Calculations on interstitial H next to interstitial H in alpha-quartz SiO2 (P3221) (charge -1, spin 1/2, about C2 symmetry, nucleus: O with 2 Si at 1.58 to 1.73 Å, 2.23 Å from the atom with the most spin, mean of 2 alike) with r2SCAN on HSE06 geometries (remark: this charge is never the stable one) yield a ¹⁷O quadrupolar coupling constant CQ of -4.46 MHz and a ∫(ρ↑ − ρ↓) dV over the atom's Voronoi cell of 0.026 electrons.